Simulation summary

Crystal, Space group, Case, Functional, Result
VS2, #227, -, PBEsol+DMFT, largest lasting magnetic moment of any d shell in the paramagnetic regime 0.491 μB; maximum instantaneous local moment of a d shell 1.843 μB; quasiparticle mass renormalization 1.462
2H-VTe2, -, -, PBEsol+DMFT, largest lasting magnetic moment of any d shell in the paramagnetic regime 0.801 μB; maximum instantaneous local moment of a d shell 2.016 μB; quasiparticle mass renormalization 1.834
MoZr2Cd, #123, -, PBEsol+DMFT, largest lasting magnetic moment of any d shell in the paramagnetic regime 0.082 μB; maximum instantaneous local moment of a d shell 1.713 μB; quasiparticle mass renormalization 1.039
AlPt3Mn2, #99, on the lattice of Mn2Au3Al, PBEsol+DMFT, largest lasting magnetic moment of any d shell in the paramagnetic regime 3.978 μB; maximum instantaneous local moment of a d shell 4.076 μB
Rh6TiHf, #123, -, PBEsol+DMFT, largest lasting magnetic moment of any d shell in the paramagnetic regime 0.081 μB; maximum instantaneous local moment of a d shell 1.550 μB; quasiparticle mass renormalization 1.131
SnCo2Fe, #123, -0.8% biaxial strain in the (001) plane, PBEsol+DMFT, largest lasting magnetic moment of any d shell in the paramagnetic regime 2.513 μB; maximum instantaneous local moment of a d shell 2.713 μB
MgRu2P, Cmcm, -, PBEsol+DMFT, largest lasting magnetic moment of any d shell in the paramagnetic regime 0.116 μB; maximum instantaneous local moment of a d shell 1.406 μB; quasiparticle mass renormalization 1.215
VTi3Si2N2, #164, -, PBEsol+DMFT, largest lasting magnetic moment of any d shell in the paramagnetic regime 0.234 μB; maximum instantaneous local moment of a d shell 1.844 μB; quasiparticle mass renormalization 1.206
NbZr2HfS8, #139, -, PBEsol+DMFT, largest lasting magnetic moment of any d shell in the paramagnetic regime 1.369 μB; maximum instantaneous local moment of a d shell 2.000 μB; quasiparticle mass renormalization 2.472
Ba3Sc2Cr2As2O5, I4/mmm, -, PBEsol+DMFT, largest lasting magnetic moment of any d shell in the paramagnetic regime 3.545 μB; maximum instantaneous local moment of a d shell 3.805 μB
NiVAs, #62, -, PBEsol+DMFT, largest lasting magnetic moment of any d shell in the paramagnetic regime 0.517 μB; maximum instantaneous local moment of a d shell 2.014 μB; quasiparticle mass renormalization 1.510
pyrochlore Ru2Y2O7, -, -1% uniaxial strain along [001], PBEsol+DMFT, largest lasting magnetic moment of any d shell in the paramagnetic regime 1.666 μB; maximum instantaneous local moment of a d shell 2.071 μB
Mn5ZnGa4, P4/mmm, "+2.4% biaxial strain in the (001) plane, other dimensions held", PBEsol+DMFT, largest lasting magnetic moment of any d shell in the paramagnetic regime 2.869 μB; maximum instantaneous local moment of a d shell 3.170 μB
L10 PtNi, P4/mmm, -, PBEsol+DMFT, largest lasting magnetic moment of any d shell in the paramagnetic regime 0.308 μB; maximum instantaneous local moment of a d shell 1.063 μB; quasiparticle mass renormalization 1.609
LiMnBi, P4/nmm, -, PBEsol+DMFT, largest lasting magnetic moment of any d shell in the paramagnetic regime 4.694 μB; maximum instantaneous local moment of a d shell 4.728 μB
Ti2ZrN, #65, -, PBEsol+DMFT, largest lasting magnetic moment of any d shell in the paramagnetic regime 0.061 μB; maximum instantaneous local moment of a d shell 1.572 μB; quasiparticle mass renormalization 1.114